Computed values

r2SCAN run on ScZn₁₅Ge₁₆P₃₂ in I4̄, #82 finished: formation energy = -0.28 eV/atom
RPBE run on Mg₄Rh₇As₆(111) surface in Im3̄m, #229 finished: adsorption energy of CO by RPBE = -1.18 eV
r2SCAN run on Hg2Ir2O7 in Fd-3m finished: formation energy = -0.71 eV/atom
r2SCAN+U+rVV10 run on Nb₃MoO₈ in Cm, #8 finished: net magnetic moment = 0.00 μB/atom
r2SCANh run on HgCd₇Si₈As₄P₁₂ in P1, #1 finished: density = 4.49 g/cm³, energy above competing phases = 7 meV/atom
HSE06 run on Al₂Te₄O₁₁ in P2₁/c, #14 finished: net magnetic moment = 0.00 μB/atom
r2SCAN run on Eu₂H₅ in I4₁/amd, #141 finished: formation energy = -0.60 eV/atom
r2SCAN run on Lu₅Pd₂Bi in I4/mcm, #140 finished: density = 11.08 g/cm³, energy above competing phases = -4 meV/atom, cohesive energy = 4.74 eV/atom, states at Fermi level = 0.52 per eV per atom
r2SCAN+D4 run on As2SeS2 in R-3m finished: calculated band gap = 0.91 eV; vs experiment: As2SeS2 (amorphous): optical gap 1.79 eV (298 K, photon energy where absorption coefficient is about 8 cm-1, optical transmission)
r2SCAN run on CuMg2GaS4 in I-42m finished: calculated band gap = 2.06 eV
HSE06, on the structure from r2SCAN+U, of the electrons alone, at long wavelengths run on Mn2GeO4 in Pnma finished: refractive index = 1.876, birefringence = 0.082; vs experiment: Mn2GeO4 (high-pressure form, orthorhombic, Pbam): refractive index 2.04 (mean index)
r2SCAN run on Sc₂CuSe in Cmcm, #63 finished: formation energy = -1.03 eV/atom